| Crystal | Symmetry | Case | Functional | Remark | Result |
|---|---|---|---|---|---|
| NbPF | Cmmm | - | PBEsol | - | N(E) within ~0.2 eV of EF 0.541 states/eV per atom |
| ScMg | Pm-3m | on the lattice of CeMg | PBE | - | N(E) within ~0.2 eV of EF 1.374 states/eV per atom; Fermi velocity averaged over the Fermi surface 3.154 10⁵ m/s; Voigt–Reuss–Hill shear modulus 16.77 GPa; polycrystalline Young's modulus (Hill) 39.66 GPa; C11 28.21 GPa; C12 17.11 GPa |
| Ta2NbW2C5 | R-3m | under 10 GPa | MS2 | - | N(E) within ~0.2 eV of EF 0.310 states/eV per atom |
| ZrTi5 | P-6m2 | - | PBEsol | - | N(E) within ~0.2 eV of EF 1.014 states/eV per atom |
| WNi2Al | Fm-3m | using the TiNi2Al cell parameters | PBEsol | - | N(E) within ~0.2 eV of EF 0.634 states/eV per atom; Fermi velocity averaged over the Fermi surface 4.093 10⁵ m/s; Voigt–Reuss–Hill shear modulus 55.66 GPa; polycrystalline Young's modulus (Hill) 155.1 GPa; C11 263.8 GPa; C12 231.7 GPa |
| WVSe2Te2 | - | sheet | PW91 | - | N(E) within ~0.2 eV of EF 0.490 states/eV per atom |
| CoVS4 | Cmmm | - | PBE | - | N(E) within ~0.2 eV of EF 0.755 states/eV per atom |
| HfZrTi2N4 | Pmmm | - | PBE | - | N(E) within ~0.2 eV of EF 0.415 states/eV per atom |
| WNb2CN2 | C2 | - | WC | - | N(E) within ~0.2 eV of EF 0.118 states/eV per atom |
| VSe2 | - | two-dimensional crystal, using the VS2 cell parameters | r2SCAN | doubtful | N(E) within ~0.2 eV of EF 0.723 states/eV per atom |
| InBP2 | R3m | biaxial ε∥ = -1%, (0001) plane | PBE+D3 | - | N(E) within ~0.2 eV of EF 0.103 states/eV per atom; strain energy Es 1.681 meV per atom; average in-plane stress (tensile positive) -1.352 GPa |
| ZrP | Fm-3m | at 7.5 GPa | r2SCAN | - | N(E) within ~0.2 eV of EF 0.424 states/eV per atom; Fermi velocity averaged over the Fermi surface 8.483 10⁵ m/s |
| MoSnSe4 | P-6m2 | - | PBE+D3(BJ) | - | N(E) within ~0.2 eV of EF 0.304 states/eV per atom |
| Cr3AlB4 | Pmmm | +3% [010] uniaxial strain | r2SCAN | - | N(E) within ~0.2 eV of EF 0.432 states/eV per atom |
| Zr6NiZn | Pm-3 | - | PBEsol | - | N(E) within ~0.2 eV of EF 1.288 states/eV per atom |
| Pb3Si5 | P3m1 | sheared by +3% between the [11-20] and [1-100] axes | LDA | - | N(E) within ~0.2 eV of EF 0.266 states/eV per atom; strain energy Es 1.664 meV per atom; shearing stress (τ) 0.818 GPa |